Simulation summary

- AlInPSb in R3m, #160, (0001) in-plane biaxial strain of -1.2%: DFT-PBEsol volume 26.6 Å³ per atom
- BeCsAs in P-6m2, #187: MS2 computed smallest direct gap 1.489 eV
- InGa3As4 in Pmm2, -0.5% biaxial strain in the (010) plane: r2SCAN+D4 volume 23.7 Å³ per atom
- CaMgGe2P4 in I-4, #82: DFT-HSE06 computed band gap 1.63 eV
- K2Sn2Se5S in P1: MACE-MPA-0 (machine-learned potential) volume 32.9 Å³ per atom
- Sr4PbSe5 in I4/m: SOGGA11 computed band gap 2.19 eV
- Mo2LaSi2C in P4/mmm, #123, uniaxially strained by +2.4% along [110]: DFT-r2SCAN mean transverse strain -0.652 %
- RbCsMgBrCl3 in I4mm: PET-OMAD-S (machine-learned potential) (remark: without LO-TO splitting) top optical phonon 260 cm⁻¹
- OsRuFe2P8 in C2/m, -1% uniaxial strain along [001]: DFT-HSE06 lowest optical phonon at the zone centre (negative if imaginary) 129.8 cm⁻¹
- GaInMg5 in P4/mmm, #123: DFT-r2SCAN energy of formation -0.08 eV per atom
- Al4BNAs4 in R3m, #160: DFT (LDA) computed band gap 0.00 eV
- VO2 in P6_3/mmc, #194: HSE03 net moment 0.33 μB per atom
- FeV2NbTi2 in C2/m, #12: DFT-HSE06 density of states within about 0.4 eV of the Fermi level 0.559 states/eV per atom, highest zone-centre vibration of the computed cell 390.0 cm⁻¹, energy of mixing from Ti2V3Fe and Ti2Nb3Fe in the R-3m structure 33.88 meV/atom
- rocksalt SrO, uniaxially strained by -0.5% along [110]: DFT-PBEsol lowest optical phonon at the zone centre (negative if imaginary) 201.3 cm⁻¹
- AuCaSi2 in P6_3/mmc, #194: MACE-MPA-0 (machine-learned potential) volume 20.2 Å³ per atom
- Al6PAs5 in P-4m2, #115, pressure: 3 GPa: DFT-PBEsol volume 21.7 Å³ per atom
- wurtzite BP, uniaxially strained by +0.8% along [11-20]: DFT-r2SCAN lowest optical phonon at the zone centre (negative if imaginary) 224.0 cm⁻¹
- TaNiGa in I4mm: DFT-PBEsol volume 13.8 Å³ per atom
- CdZnH2O2F2 in Pm, #6: DFT-r2SCAN (remark: doubtful) hole mass (harmonic mean over directions) 1.631 m_e
- PdB4 in R-3m, #166: DFT-PBEsol resistivity at 300 K 18.1 μΩ cm
- ZnHfSb in P4/nmm: DFT (LDA) density of states within about 0.2 eV of the Fermi level 0.389 states/eV per atom
- YLa2F3Br6 in C2/m, #12: r2SCAN+D3(BJ) hole mass (harmonic mean over directions) 1.680 m_e, highest zone-centre vibration of the computed cell 462.7 cm⁻¹
- FeCoSn4 in I422: DFT-HSE06 density of states within about 0.4 eV of the Fermi level 0.328 states/eV per atom, spin polarisation near the Fermi level 5.25 %, largest spin moment on one atom 2.952 μB
- AuAgBa2Sb2 in Pc, #7, +1% [100] uniaxial strain, lateral dimensions fixed: DFT-r2SCAN (remark: without LO-TO splitting) top optical phonon 155 cm⁻¹
- MgCdZnO3 in P3m1: DFT-PBEsol energy of formation -1.70 eV per atom
- ordered MnIn0.5Ga0.5 in P4/mmm, #123: HISS net moment 2.18 μB per atom
- GaAl2Zr in I4/mmm, #139: DFT (LDA) volume 16.8 Å³ per atom
- SnLi2F6 in P-31m, #162: TM volume 10.5 Å³ per atom
- ordered MgS0.5Se0.5 in R-3m, #166, (0001) in-plane biaxial strain of -2%: DFT-r2SCAN energy relative to the unstrained cell 8.233 meV/atom, mean in-plane stress, positive in tension -3.544 GPa
- Ga4PBiSb2 in R3m, #160: PET-MAD-S 1.6 (machine-learned potential) (remark: without LO-TO splitting) top optical phonon 344 cm⁻¹
- BAl2P2As in P3m1: DFT-PBEsol elastic constant C13 51.22 GPa, elastic constant C33 222.6 GPa, elastic constant C44 44.60 GPa, Poisson's ratio (Hill average) 0.266, Vickers hardness (empirical estimate) 7.728 GPa, longitudinal speed of sound in a polycrystal 7.229 km/s
- Rb3CsAs4H4 in P1, #1: SOGGA11-X computed band gap 2.43 eV